Calculated properties

SnPbS4 (space group P3m1) (SL with (m, n) = (1, 1)) was studied in r²SCAN+rVV10, where its volume equals 23.8 Å³ per atom.
Al3BP4 (space group Amm2) was studied in HSE06, where its computed smallest direct gap equals 1.752 eV.
NaHgSbS4 (space group I-4) was studied in DD-RSH-CAM, where its computed band gap equals 3.44 eV.
Ba2ZnSeO6 (space group Fm-3m) was studied in PBEsol, where its formation energy equals -1.88 eV per atom.
Within HISS, CuAgB2S2Se2 (space group C2) is found to have a computed band gap of 3.07 eV.
Within HSE06, cadmium germanium arsenide (CdGeAs2) (space group I-42d) (lattice parameters set to ZnGeAs2 values) is found to have a computed smallest direct gap of 1.290 eV. Experiment gives unstrained CdGeAs2 (chalcopyrite, I-42d) a band gap of 0.53 eV (298 K).
Within MACE-MPA-0 (machine-learned potential), ordered Ga0.5Al0.5BP2 (space group Pm) ((100) in-plane biaxial strain of -1.6%) is found to have a lowest optical phonon at the zone centre (negative if imaginary) of 63.41 cm⁻¹.
ordered Zr0.5Hf0.5Ru (space group P4/mmm) was studied in r2SCAN, where its density equals 11.46 g/cm³, its mean distance to the nearest neighbour equals 2.806 Å, its lattice constant a equals 3.245 Å, its lattice constant c equals 6.493 Å and its mean distance from the Hf site to its 8 nearest neighbours equals 2.801 Å.